DFT results

Within r2SCAN-D4//ωB97X-D3(BJ), e + SnH(NH2)2 → NH2 + SnH(NH2)+ + 2e (dissociative ionization, gas phase) (remark: not checked against measurements) is found to have a thermochemical reaction threshold ΔE(0 K) of 10.01 eV. the CH2I⁺ + H + 2e⁻ channel in electron ionization of gaseous CH3I was studied in B2GP-PLYP-D3(BJ)//ωB97X-D3(BJ) (remark: this method's mean absolute error is over its lab check's limit), where its thermochemical reaction threshold ΔE(0 K) equals 12.51 eV. Within CCSD(T)//ωB97X-D3(BJ), the gas-phase ion-pair formation e⁻ + ZrFCl → ZrF⁺ + Cl⁻ + e⁻ (remark: not checked against measurements) is found to have a thermochemical reaction threshold ΔE(0 K) of 8.38 eV. the gas-phase dissociative ionization e⁻ + SiH2(iBu) → SiH(iBu)⁺ + H + 2 e⁻ was studied in r2SCAN-D4//ωB97X-D3(BJ) (remark: not checked against measurements), where its thermochemical reaction threshold ΔE(0 K) equals 10.60 eV.